With PET-MAD-S 1.6 (machine-learned potential), we obtain for CdHg5SSe5 in #156 (remark: without LO-TO splitting) a highest optical phonon frequency at Γ of 247 cm^-1. With SevenNet-l3i5+D3(BJ) (machine-learned potential), we obtain for Bi4As2S3 in #164 (remark: without LO-TO splitting) a highest optical phonon frequency at Γ of 260 cm^-1. With PBEsol, we obtain for Sc2AgGa2 in P4/mbm (remark: without LO-TO splitting) a highest optical phonon frequency at Γ of 275 cm^-1. With PBEsol, we obtain for RbGaTe2 in Ama2 (remark: without LO-TO splitting) a highest optical phonon frequency at Γ of 239 cm^-1. Calculations on Sn3As4 in #215 (at 3 gigapascals) with MACE-MPA-0+D3(BJ) (machine-learned potential) (remark: without LO-TO splitting) yield a highest optical phonon frequency at Γ of 217 cm^-1. Calculations on NiInGaTe4 in #82 with MACE-MPA-0 (machine-learned potential) (remark: without LO-TO splitting) yield a highest optical phonon frequency at Γ of 211 cm^-1. Calculations on PbCdSn2Te4 in #139 with SevenNet-0 (machine-learned potential) (remark: without LO-TO splitting) yield a highest optical phonon frequency at Γ of 97 cm^-1. With PET-OMat-S (machine-learned potential), we obtain for ZrTaNi2Au2Al2 in P3m1 (remark: without LO-TO splitting) a highest optical phonon frequency at Γ of 326 cm^-1.